First-principles data

Task: estimate the PBEsol result for tetragonal ruthenium sesquisilicide in P-4c2.
Answer: m_e* 1.36 m₀
Experiment gives Ru2Si3 (orthorhombic, Pbcn) an electron mass of 3.9 m_e (derived from temperature dependence of transport, Hall mobility and Seebeck).

Q: What does r²SCAN+SOC give for a cubic Rh3Ga(311) slab in Pm-3m (film 11.4 angstroms in thickness)?
A: The electron work function is 4.80 eV.

Task: estimate the r2SCAN result for triclinic Rb2Bi2O5 in P1 (remark: doubtful: the cells may differ in a second way, such as a distortion that only some of them made, so their differences needn't come from the stated change).
Answer: maximum zone-centre phonon frequency ω_max of the modelled cell 616.8 cm⁻¹ and direction-averaged hole mass m_h (harmonic mean) 4.910 m₀

Task: estimate the HISS result for the (110) surface of MnNi2Zn in Fm-3m (6.0 Å film) (remark: doubtful: it includes the strain energy of another functional's geometry).
Answer: surface energy per unit area 1.60 J/m^2

Task: estimate the r²SCAN+D3(BJ)-ATM result for orthorhombic SrScAgSeTe2 in Cmcm.
Answer: m_e* 0.60 m₀

Q: What does HSE12s give for a neutral H interstitial in Pd6CuZn2 in Fmmm (27-atom cell)?
A: The D(E) averaged from about 0.4 eV below to about 0.4 eV above E_F is 0.246 states/eV per atom.

Task: estimate the AM05 result for substitutional zirconium (Zr_Ag) in face-centered cubic silver (site fraction 1/27) (remark: doubtful: it includes the strain energy of another functional's geometry).
Answer: substitutional energy 0.37 eV

Task: estimate the PBEsol result for substitutional titanium (Ti_Mo) in bcc molybdenum (site fraction 1/32) (remark: doubtful).
Answer: substitutional energy -0.96 eV

Task: estimate the AM05 result for tetragonal PtPd2Al in I4/mcm.
Answer: D(E) averaged from about 0.4 eV below to about 0.4 eV above E_F 0.590 states/eV per atom

Task: estimate the PBEsol result for a hexagonal W2MoCrN4(11-20) slab in P-6m2 (film 5.6 angstroms in thickness).
Answer: D(E) averaged from about 0.2 eV below to about 0.2 eV above E_F 0.582 states/eV per atom

Task: estimate the r²SCAN+SOC result for a neutral gold-on-copper antisite defect (Au_Cu) in orthorhombic Pd5Au2Cu in Pbam (32 atoms per supercell, pure elements as reference) (remark: doubtful: it includes the strain energy of another functional's geometry).
Answer: formation enthalpy 0.11 eV

Q: What does PBEsol give for an orthorhombic ordered GaP0.5As0.5(110) slab in Pca21 (film 9.6 angstroms in thickness)?
A: The surface energy per unit area is 0.77 J/m^2.

Q: What does r2SCAN give for hafnium incorporated on the tantalum sublattice (Hf_Ta) in wolframite-type scandium tantalate in P2/c (site fraction 1/4)?
A: The net magnetic moment of the simulation cell (spin only) is 0.999 Bohr magnetons and the max. atomic spin moment m_s is 0.159 Bohr magnetons.

Q: What does r²SCAN+rVV10 give for trigonal MnPd2O6 in P-31m?
A: The magnetic moment is 0.33 Bohr magnetons per atom.

Q: What does PBEsol give for a tetragonal RuPtNi2(100) slab in I-4m2 (film 7.3 angstroms in thickness)?
A: The D(E) averaged from about 0.2 eV below to about 0.2 eV above E_F is 1.659 states/eV per atom.

Q: What does r²SCAN+D4 give for arsenic incorporated on the sulfur sublattice (As_S) (site 4 of 6) in monoclinic cadmium sulfide in Cm (site fraction 1/24)?
A: The substitutional energy is 2.61 eV.